First-principles data

[RPBE] WPBr (P-6m2): electronic DOS in a window of about ±0.2 eV centered on the Fermi energy = 0.835 states/eV per atom